First-principles data

Task: estimate the HSE result for the Bi 4f7/2 XPS peak of hexagonal antiperovskite BiBa3N.
Answer: binding energy below the valence band edge 154.26 eV

Q: What does r2SCAN+U give for the Mn 2p3/2 XPS peak of VMnBiO5 in P-1, triclinic?
A: The binding energy below the valence band edge is 642.22 eV.

Task: estimate the HSE result for the Ga 2p3/2 core level of wurtzite GaN in P63mc.
Answer: binding energy below the valence band edge 1112.39 eV

Q: What does HSE give for the Ga 2p3/2 XPS peak of ordered In0.25Ga0.75N in Cm, monoclinic?
A: The binding energy below the valence band edge is 1112.57 eV.